First-principles data

Calculations on Ca2LaSiN (P4/mmm) with DFT-r2SCAN yield a magnitude of e²qQ/h at the La site of 139 MHz, a maximum lanthanum nuclear quadrupole resonance (NQR) frequency of 29.7 MHz, an electric field gradient Vzz at Si of 0.66 ×10²¹ V/m², an EFG asymmetry (Si) of 0.00, an electric field gradient Vzz at N of -2.02 ×10²¹ V/m² and an EFG asymmetry (N) of 0.00. With DFT-r2SCAN, we obtain for V3Fe4Zn (R-3m) a CIELAB lightness L* of 76, an a* of 1, a b* of -5 and a chroma in the CIE L*a*b* colour space of 5.